Calculated properties

interstitial H atom in the vicinity of the a-HfO2/a-InGa3Zn2O8 interface, 1.9 Å from interface 2 in a-InGa3Zn2O8, bonded to 1 O for q = +1 and to 1 In for q = -1 | TASK (remark: one site in one model; shallow levels aren't counted; includes a wider rearrangement of the stack) | stable charge across the gap of amorphous InGa3Zn2O8: 1 e